Calculated properties

reaction Ru(acac)2(CO)2(g) + SiCl4(g) + 9 H2(g) → RuSi(s) + 5 C2H4(g) + 2 CO(g) + 4 HCl(g) + 4 H2O(g), acac: acetylacetonate | rev-vdW-DF2 (remark: this method missed its lab check, putting depositions too far uphill) | electronic reaction energy: 4.63 eV | reaction free energy with each gas at 1 bar (200 °C): 1.38 eV | reaction free energy with each gas at 1 bar (300 °C): 0.56 eV | reaction free energy with each gas at 1 bar (400 °C): -0.23 eV